Calculated properties

Q: What does r2SCAN+U give for Cs2Ni2As2O3(AsO4)2 in P3?
A: The magnetic moment per atom is 0.00 μ_B/atom.

Q: What does r2SCAN0 give for francium sodium lanthanum chloride (Fr2NaLaCl6) in R3?
A: The magnetic moment per atom is 0.00 μ_B/atom.

Task: estimate the r2SCAN+rVV10 result for PbTl2ThPo4 in P2/m.
Answer: magnetic moment per atom 0.00 μ_B/atom

Q: What does PBE+U give for sodium manganese niobium oxide (NaMn3Nb4O12) in Im-3 (remark: the magnetic order is undecided)?
A: The magnetic moment per atom is 0.71 μ_B/atom.

Task: estimate the r²SCAN result for intermetallic RuIrZn2 in R-3m.
Answer: magnetic moment per atom 0.00 μ_B/atom

Task: estimate the r²SCAN result for lithium cobalt fluoride (LiCoF4) in P2_1.
Answer: magnetic moment per atom 0.00 μ_B/atom

Task: estimate the r2SCAN+U+rVV10 result for FePb2O3Br in P4/nmm.
Answer: magnetic moment per atom 0.00 μ_B/atom

Task: estimate the r²SCAN result for potassium lead antimonide (KPbSb) in P6_3/mmc.
Answer: magnetic moment per atom 0.00 μ_B/atom

Task: estimate the r2SCANh result for double perovskite TiCa2SiO6.
Answer: magnetic moment per atom 0.00 μ_B/atom

Q: What does HSEsol give for sodium thallium selenide (NaTlSe2) in I-42d?
A: The magnetic moment per atom is 0.00 μ_B/atom.

Task: estimate the r2SCAN+rVV10 result for LaAcTe2 in R-3m.
Answer: magnetic moment per atom 0.00 μ_B/atom

Task: estimate the r²SCAN result for intermetallic TaV6Ir in Pm-3.
Answer: magnetic moment per atom 0.00 μ_B/atom